Calculated properties

[r²SCAN] LaCo [P63/mmc] (remark: doubtful: it includes the strain energy of another functional's geometry): E_f = 0.0 eV per atom
[vdW-DF] HfRh2As2 [P-3m1, trigonal]: near-Fermi-level density of states (DOS, window half-width ≈ 0.4 eV) = 0.538 states/eV per atom
[HSE] HfNi2Si2 [I4/mmm, tetragonal]: calculated bandgap = 0.0 eV
[r²SCAN] Ba2Ca2SeSTe2 [P-1], 2 + 2 superlattice (remark: doubtful): average electron effective mass = 0.41 m₀